compound & system & theory & remark & result \\
\hline
gaseous GaCl(NEtMe) & name: chloro(ethylmethylamido)gallium & G0W0@ωB97X-D3(BJ)//ωB97X-D3(BJ) & not checked against measurements & binding energy of the occupied level numbered 1 from the HOMO, degenerate sets counted once 8.4 eV; binding energy of the occupied level numbered 2 from the HOMO, degenerate sets counted once 8.7 eV; binding energy of the occupied level numbered 3 from the HOMO, degenerate sets counted once 11.4 eV; binding energy of the occupied level numbered 4 from the HOMO, degenerate sets counted once 11.5 eV; binding energy of the occupied level numbered 5 from the HOMO, degenerate sets counted once 11.7 eV; binding energy of the occupied level numbered 6 from the HOMO, degenerate sets counted once 12.2 eV \\
reconstructed amorphous InGaZnO4 with OH, plus 6.9 HCl per nm² & recoil ejection of ZnCl2 from the surface, COM kick to ZnCl2 along the outward normal, E_recoil = 2.843 eV, 2 Zn-Cl bonds to slab, group's Zn at depth 2.13 Å from topmost atom, A_cell = 1.16 nm², T = 0 K, one run & r²SCAN molecular dynamics & may be off, as the trajectory didn't conserve energy well; a learned potential made the glass & PE gain (t = 26.8 fs) 0.39 eV; PE gain (t = 55.3 fs) 1.04 eV; PE gain (t = 92.8 fs) 1.58 eV; PE gain (t = 140.8 fs) 1.89 eV; PE gain (t = 202.3 fs) 1.81 eV; PE gain (t = 271.3 fs) 1.93 eV \\
extra Ir atom in amorphous SiOₓ with x = 1.5 & E_F = (E_VBM + E_CBM)/2 & HSE06 on r²SCAN geometries & not checked against measurements; the glass is a bond-switching model; no lower charge was tried & energetically favoured charge state 0.00 e \\
non-crystalline In–Ga–Zn oxide with [In]:[Ga]:[Zn] = 2:1:3 & In atom (bonded to 5 O; 2.80 Å from the defect) at an O vacancy holding two H (charge 0; as two H on metals; the missing O was bonded to 4 In; nearest metals In at 2.2 Å, In at 2.3 Å, In at 2.4 Å, In at 2.8 Å and Zn at 3.0 Å) & LAK on r²SCAN geometries & such values missed their lab check, which had only other elements; a learned potential made the glass; the sign means little, as η is near 1 & quadrupole coupling constant C_Q of ¹¹⁵In -344 MHz \\